crystal & symmetry & functional & result \\
\hline
CsKPdI3Cl & Pm & HSE06 & mean distance from Cl to its nearest neighbour 2.371 Å; mean distance from I to its nearest neighbour 2.617 Å \\
monoclinic K₂HfF₄Cl₂ & C2/m & r2SCAN & mean distance from Cl to its nearest neighbour 2.502 Å \\